A neutral Ra vacancy in cubic O6 Ra2 Sc1 W1 in Fm-3m, No. 225 (40-atom supercell) was studied in optPBE-vdW, where its density of states within about 0.4 eV of the Fermi level equals 0.213 states/eV per atom. Within PBEsol, Cs4IrO4 in C2/m is found to have a mean distance from O to its nearest neighbour of 1.914 Å. monoclinic Ni1 S4 V2 in C2/m, No. 12 was studied in SevenNet-l3i5 (machine-learned potential), where its volume equals 14.8 Å³ per atom. The (110) surface of Cu2HgGeSe2Te2 in Fmm2 (6.0 Å film) was studied in HSE12, where its electron affinity equals 4.37 eV. Within rev-vdW-DF2, a neutral Ta vacancy in trigonal S2 Se2 Sn1 Ta1 in P-3m1, No. 164 (24-atom supercell) is found to have a density of states within about 0.4 eV of the Fermi level of 0.308 states/eV per atom. Within SevenNet-0 (machine-learned potential), tetragonal Ir4 Ni1 Y5 in P4/mmm, No. 123 is found to have a shear modulus (Hill average) of 27.41 GPa, a Young's modulus (Hill average) of 76.10 GPa, an elastic constant C11 of 146.0 GPa, an elastic constant C12 of 99.50 GPa, an elastic constant C13 of 97.41 GPa and an elastic constant C33 of 140.1 GPa. W replacing Mo (8-fold site) in hexagonal C1 Ge3 Mo5 in P6_3/mcm, No. 193 (sublattice concentration 1/20) was studied in r2SCAN, where its substitution energy equals 0.63 eV. FrMnBr3 in P63/mmc was studied in r2SCAN (remark: not the ground state), where its energy of formation equals -1.72 eV per atom.